Simulation summary

| Formula | Space group | Case | Method | Remark | Result |
|---|---|---|---|---|---|
| ZrSnS2Se2 | - | 2D sheet, +0.5% biaxial strain in its plane | r2SCAN+rVV10 | doubtful | ionisation energy 6.48 eV |
| V10FeCo | I4/mmm | - | DFT-PBEsol | - | total magnetic moment per atom 0.02 μ_B/atom |